Computed values

Q: What does DFT (PBEsol) give for the (100) surface of Pd5Ag7 (space group C2/m) (19.3 Å film)?
A: The density of states within about 0.2 eV of the Fermi level is 0.412 states/eV per atom.

Q: What does r2SCAN meta-GGA give for CaPdCuZn (space group R3m)?
A: The density of states within about 0.2 eV of the Fermi level is 0.391 states/eV per atom and the mean Fermi velocity is 8.006 10⁵ m/s.